compound & case & theory & remark & thermochemical threshold energy at 0 K [eV] \\
\hline
gas-phase dissociative ionization e⁻ + nPrSH → CH3CH2CHSH⁺ + H + 2 e⁻ & parent molecule: 1-propanethiol & B2GP-PLYP-D3(BJ)//ωB97X-D3(BJ) & not checked against measurements & 10.60 \\
ionizing collision of an electron with a free MoO$_{2}$FCl molecule producing MoOFCl + O⁺ + 2e & - & ωB97M-V//ωB97X-D3(BJ) & not checked against measurements & 19.67 \\
gas-phase dissociative electron attachment e⁻ + tBuNH2 → NHtBu + H⁻ & parent molecule: tert-butylamine & PBE0-D3(BJ)//ωB97X-D3(BJ) & not checked against measurements & 3.52 \\
the gas-phase dissociative ionization e⁻ + GeH(OMe)3 → GeH(OMe)2 + OCH3⁺ (rearranged) + 2 e⁻ & - & r2SCAN-D4//ωB97X-D3(BJ) & not checked against measurements & 11.01 \\